Computed values

We ran an index that was given by hand on Ta3WN4 (P-6m2) (gap: HSE06) (remark: with an index that was given by hand) and found that its mask's best-focus shift between two pitches is 5.5 nm, its thickness for OD 3 at 193 nm is 56 nm, its contrast of the reticle's dense line/space pattern is 97.4 %, its real part of the film's complex refractive index at 193 nm is 2.10 and its film extinction coefficient at 193 nm is 1.87.

When LaAsO (Cmcm, #63) (gap: HSE06) is calculated with Meep, on r²SCAN, the mask's best-focus shift between two pitches is 5.5 nm and the contrast of the reticle's dense line/space pattern is 97.3 %.

We ran an index that was given by hand on aluminum diboride (P6/mmm, #191) (gap: HSE06) (remark: with an index that was given by hand) and found that its mask's best-focus shift between two pitches is 5.4 nm, its thickness for OD 3 at 193 nm is 43 nm, its contrast of the reticle's dense line/space pattern is 96.7 %, its real part of the film's complex refractive index at 193 nm is 2.56 and its film extinction coefficient at 193 nm is 2.35.

When Ta5Se8 (P63/mmc, #194) (gap: HSE06) is calculated with Meep, on r²SCAN+rVV10, the mask's best-focus shift between two pitches is 5.0 nm and the contrast of the reticle's dense line/space pattern is 96.6 %.

When γ-silver iodide (gap: HSE06) is calculated with Meep, on r²SCAN with the gap of HSE06, the mask's best-focus shift between two pitches is 13.7 nm and the contrast of the reticle's dense line/space pattern is 99.8 %.

We ran an index that was given by hand on WReSi2 (P-6m2) (gap: HSE06) (remark: with an index that was given by hand) and found that its mask's best-focus shift between two pitches is 6.1 nm, its thickness for OD 3 at 193 nm is 46 nm, its contrast of the reticle's dense line/space pattern is 97.9 %, its real part of the film's complex refractive index at 193 nm is 2.82 and its film extinction coefficient at 193 nm is 2.20.

When hexagonal niobium disilicide (gap: HSE06) is calculated with Meep, on r²SCAN, the mask's best-focus shift between two pitches is 7.7 nm and the contrast of the reticle's dense line/space pattern is 91.6 %.

We ran an index that was given by hand on Ir3HfB4 (P63/m, #176) (gap: HSE06) (remark: with an index that was given by hand) and found that its mask's best-focus shift between two pitches is 5.6 nm, its thickness for OD 3 at 193 nm is 52 nm, its contrast of the reticle's dense line/space pattern is 96.7 %, its real part of the film's complex refractive index at 193 nm is 2.12 and its film extinction coefficient at 193 nm is 2.03.

We ran Meep, on r²SCAN on Nb9Bi2O7 (I4mm, #107) (gap: HSE06) and found that its mask's best-focus shift between two pitches is 9.2 nm and its contrast of the reticle's dense line/space pattern is 93.9 %.

When TiWAs2 (P-6m2) (gap: HSE06) is calculated with Meep, on PBEsol, the mask's best-focus shift between two pitches is 7.5 nm and the contrast of the reticle's dense line/space pattern is 92.9 %.

We ran an index that was given by hand on WAlB (Cmcm) (gap: HSE06) (remark: with an index that was given by hand) and found that its mask's best-focus shift between two pitches is 13.8 nm, its thickness for OD 3 at 193 nm is 37 nm, its contrast of the reticle's dense line/space pattern is 90.4 %, its real part of the film's complex refractive index at 193 nm is 0.98 and its film extinction coefficient at 193 nm is 3.00.

We ran an index that was given by hand on LaIrSi3 (I4mm) (gap: HSE06) (remark: with an index that was given by hand) and found that its mask's best-focus shift between two pitches is 5.6 nm, its contrast of the reticle's dense line/space pattern is 97.8 %, its real part of the film's complex refractive index at 193 nm is 2.60 and its film extinction coefficient at 193 nm is 2.12.

When V2W2FeB4 (C2/m) (gap: HSE06) is calculated with Meep, on r²SCAN, the mask's best-focus shift between two pitches is 6.2 nm and the contrast of the reticle's dense line/space pattern is 94.5 %.

When Zr5Si3O (P63/mcm, #193) (gap: HSE06) is calculated with an index that was given by hand (remark: with an index that was given by hand), the mask's best-focus shift between two pitches is 11.8 nm, the thickness for OD 3 at 193 nm is 46 nm, the contrast of the reticle's dense line/space pattern is 91.9 %, the real part of the film's complex refractive index at 193 nm is 1.19 and the film extinction coefficient at 193 nm is 2.38.

We ran Meep, on r²SCAN on Fe2MoB2 (P4/mbm, #127) (gap: HSE06) and found that its mask's best-focus shift between two pitches is 5.8 nm and its contrast of the reticle's dense line/space pattern is 94.9 %.

We ran Meep, on r²SCAN on Pd7Ga2O10 (P2/m) (gap: HSE06) and found that its mask's best-focus shift between two pitches is 7.2 nm and its contrast of the reticle's dense line/space pattern is 99.5 %.

We ran Meep, on PBEsol on Al2IrRe2 (I4/mmm, #139) (gap: HSE06) and found that its mask's best-focus shift between two pitches is 6.3 nm and its contrast of the reticle's dense line/space pattern is 94.6 %.

When Hg2Zn3Se3 (Pmm2) (gap: HSE06) is calculated with Meep, on r²SCAN+rVV10, the mask's best-focus shift between two pitches is 5.9 nm and the contrast of the reticle's dense line/space pattern is 95.3 %.

We ran an index that was given by hand on Al4IrBaSi2 (P4/mmm, #123) (gap: HSE06) (remark: with an index that was given by hand) and found that its mask's best-focus shift between two pitches is 6.3 nm, its thickness for OD 3 at 193 nm is 50 nm, its contrast of the reticle's dense line/space pattern is 95.3 %, its real part of the film's complex refractive index at 193 nm is 1.90 and its film extinction coefficient at 193 nm is 2.14.

When ordered Sb2Te0.5Se2.5 (P21, #4) (gap: HSE06) is calculated with Meep, on r²SCAN+rVV10 with the gap of HSE06, the mask's best-focus shift between two pitches is 11.7 nm and the contrast of the reticle's dense line/space pattern is 93.1 %.

When Ba2OSe (Pmmn, #59) (gap: HSE06) is calculated with Meep, on r²SCAN+rVV10 with the gap of HSE06, the mask's best-focus shift between two pitches is 8.8 nm and the contrast of the reticle's dense line/space pattern is 99.9 %.

We ran Meep, on r²SCAN+D4 with the gap of HSE06 on La2HPO2 (Cmcm, #63) (gap: HSE06) and found that its mask's best-focus shift between two pitches is 13.8 nm and its contrast of the reticle's dense line/space pattern is 99.8 %.

When dititanium oxide (P42/mnm, #136) (gap: HSE06) is calculated with Meep, on r²SCAN, the mask's best-focus shift between two pitches is 19.4 nm and the contrast of the reticle's dense line/space pattern is 95.2 %.

We ran an index that was given by hand on Ir5Se8 (C2/m, #12) (gap: HSE06) (remark: with an index that was given by hand) and found that its mask's best-focus shift between two pitches is 7.4 nm, its thickness for OD 3 at 193 nm is 47 nm, its contrast of the reticle's dense line/space pattern is 93.5 %, its real part of the film's complex refractive index at 193 nm is 1.70 and its film extinction coefficient at 193 nm is 2.30.

We ran Meep, on r²SCAN on Pd3WTa4Se (P4/nmm, #129) (gap: HSE06) and found that its mask's best-focus shift between two pitches is 8.8 nm and its contrast of the reticle's dense line/space pattern is 92.5 %.

We ran an index that was given by hand on platinum cobaltate delafossite (gap: HSE06) (remark: with an index that was given by hand) and found that its mask's best-focus shift between two pitches is 6.2 nm, its thickness for OD 3 at 193 nm is 70 nm, its contrast of the reticle's dense line/space pattern is 98.8 %, its real part of the film's complex refractive index at 193 nm is 2.00 and its film extinction coefficient at 193 nm is 1.52.

When Co3TaSc2 (Cmmm, #65) (gap: HSE06) is calculated with an index that was given by hand (remark: with an index that was given by hand), the mask's best-focus shift between two pitches is 6.1 nm, the thickness for OD 3 at 193 nm is 44 nm, the contrast of the reticle's dense line/space pattern is 94.4 %, the real part of the film's complex refractive index at 193 nm is 2.00 and the film extinction coefficient at 193 nm is 2.39.